Simulation summary

DFT-HSE06 gives BeCdZn₂Te₄ (beryllium cadmium zinc telluride) [#8] an energy of mixing ΔE_mix (reference states: BeZnTe₂ and CdZnTe₂, both in space group Cm) of 25.68 meV atom⁻¹. DFT-PBEsol predicts that VMoIrCu intermetallic [#47] has a volume per atom of 13 Å3/atom. DFT-HSE06 gives TiHf₂O₆ (titanium hafnium oxide) [#162] a calculated direct band gap of 3.815 eV. DFT-HSE06 gives K₂TaBiO₆ (potassium tantalum bismuth oxide) [#225] a calculated VBM–CBM gap of 2.1 eV.